First-principles data

formula  symmetry  system  method  interatomic distance of the most elongated Ga-As neighbor pair at 0% strain in tension [Å]  interatomic distance of the most elongated Ga-As neighbor pair at 1% strain in tension [Å]  interatomic distance of the most elongated Ga-As neighbor pair at 2.5% strain in tension [Å]  interatomic distance of the most elongated Ga-As neighbor pair at 5% strain in tension [Å]  interatomic distance of the most elongated Ga-As neighbor pair at 7.5% strain in tension [Å]  interatomic distance of the most elongated Ga-As neighbor pair at 10% strain in tension [Å]
GaAs  F$\bar{4}$3m, #216  under a constant hydrostatic pressure of 8 GPa, in tension along [100], other stresses relaxed, stress and strain counted from the hydrostatic state  DFT (r2SCAN)  2.383  2.385  2.389  2.397  2.407  2.418